First-principles data

4H-SiC (space group P63mc), Cl on C's site next to Mg on Si's site, 4H polytype, charge 0, spin 1/2, on the hexagonal site of C and the quasi-cubic site of Si, about C1 symmetry, nucleus: Cl with 3 Si at 2.21 to 2.47 Å and 1 Mg at 2.32 Å, part of the defect, 2.47 Å from the atom with the most spin by DD-PBE0 on HSE06 geometries (remark: the isotropic part lacks core polarization) → isotropic hyperfine parameter A_iso of chlorine-35 52.4 MHz, b(³⁵Cl) (with A∥ = a + 2b) 1.59 MHz